We ran GGA-PBEsol on Co₂NiCu in C2/m, monoclinic and found that its magnetization M is 0.98 μB/atom.

We ran DFT-LDA on a slab model of the (001) surface of manganese(II) oxide (about 11 Å thick) (remark: not the ground state) and found that its magnetization M is 2.37 μB/atom.

When a (101̄0)-oriented RbFeCl₃ surface in P6₃/mmc, hexagonal (12.2 Å film) is calculated with DFT-LDA, the magnetization M is 0.80 μB/atom.

When a 2D sheet of HfVS₄ in C2/m, monoclinic (2 layers) is calculated with r2SCAN+D3(BJ), the magnetization M is 0.17 μB/atom.

When the (001) surface of MnFeAl2Sn2 in P-4m2 (12.0 Å film) is calculated with GGA-PBEsol, the magnetization M is 0.32 μB/atom.

When a (0 0 1)-oriented MnAu₂ surface in I4/mmm, tetragonal (12.9 Å film) is calculated with GGA-PBEsol, the magnetization M is 1.38 μB/atom.

We ran GGA-PBEsol on a (1 1 0)-oriented B2 CoFe surface in Pm3̄m, cubic (10.0 Å film) and found that its magnetization M is 2.24 μB/atom.

We ran r²SCAN on a (001) film of MoNi (about 11 Å thick ({001} on the underlying tetragonal axes), with Mn for the outermost Mo) and found that its magnetization M is 1.23 μB/atom.

When a (101̄0)-oriented FeBC surface in P6₃mc, hexagonal (7.1 Å film) is calculated with GGA-PBE (remark: doubtful: the cells may differ in a second way, such as a distortion that only some of them made, so their differences needn't come from the stated change), the magnetization M is 0.84 μB/atom.

We ran GGA-PBE on CoNiIn₂ in P4/mmm, tetragonal and found that its magnetization M is 0.20 μB/atom.

We ran DFT-LDA on HfVO4 in Cmmm and found that its magnetization M is 0.17 μB/atom.

When a (1 1 0)-oriented L10 MnGa surface in P4/mmm, tetragonal (5.8 Å film) is calculated with r²SCAN, the magnetization M is 1.78 μB/atom.

We ran r2SCAN+rVV10 on Nd₃InN in Pm3̄m, cubic and found that its magnetization M is 2.13 μB/atom.

We ran GGA-PBEsol on Fe2NiC in Cc and found that its magnetization M is 0.85 μB/atom.

We ran GGA-PBE on BiAsFeAlO₆ in R3, rhombohedral and found that its magnetization M is 0.50 μB/atom.

When the (110) surface of bcc Fe in Im-3m (4.0 Å film) is calculated with GGA-PBE, the magnetization M is 2.64 μB/atom.

We ran GGA-PBE on a (1 0 0)-oriented FeCoNi surface in I4mm, tetragonal (6.2 Å film) and found that its magnetization M is 1.77 μB/atom.

When the (110) surface of MnFe2Ni3 in Pmmm (4.0 Å film) is calculated with GGA-PBEsol, the magnetization M is 1.94 μB/atom.

When cobalt in Fm3̄m, cubic is calculated with r²SCAN, the magnetization M is 1.81 μB/atom. In the lab, it shows a saturation moment per atom of 1.7 μB (close-packed cubic).

We ran DFT-LDA on Fe₂PtNi in Pmmm, orthorhombic and found that its magnetization M is 1.58 μB/atom.

When a (1 1 0) slab of tetrataenite (NiFe) (5.2 Å film) is calculated with GGA-PBE, the magnetization M is 1.79 μB/atom.

When gadolinium monosulfide in Fm3̄m, cubic is calculated with GGA-PBEsol (remark: not the ground state), the magnetization M is 3.41 μB/atom.

We ran PBE+U on a sheet of SnCrTe3 and found that its magnetization M is 0.60 μB/atom.

We ran GGA-PBE on a slab model of the (100) surface of manganese phosphide (about 8 Å thick, with Te for the outermost P) and found that its magnetization M is 1.20 μB/atom.

We ran AM05 on a slab model of the (101) surface of cupric oxide (about 8 Å thick, with S for the outermost O) (remark: doubtful: the cells may be in different spin or electronic states, so their differences needn't come from the stated change) and found that its magnetization M is 0.04 μB/atom.

We ran r²SCAN on a (1 1 0)-oriented FeMn surface in Pm3̄m, cubic (5.9 Å film) and found that its magnetization M is 3.28 μB/atom.

When a 2D sheet of Cr₂MoS₆ in C2/m, monoclinic (2 layers) is calculated with r²SCAN, the magnetization M is 0.33 μB/atom.

When a slab model of the (010) surface of NiCu₂ (about 11 Å thick, with Ag for the outermost Cu) is calculated with DFT-LDA (remark: doubtful), the magnetization M is 0.02 μB/atom.

We ran GGA-PBEsol on a slab model of the (0001) surface of gadolinium oxide (about 12 Å thick, with S for the outermost O) and found that its magnetization M is 2.80 μB/atom.

When a (10-10) film of CrTe (about 10 Å thick, with Se for the outermost Te) is calculated with HSE, the magnetization M is 2.00 μB/atom.

We ran r²SCAN on a slab model of the (111) surface of GdPt₃ (about 9 Å thick, with Sc for the outermost Gd) and found that its magnetization M is 0.88 μB/atom.

We ran GGA-PBE on TiRuV₂O₆ in R3, rhombohedral and found that its magnetization M is 0.40 μB/atom.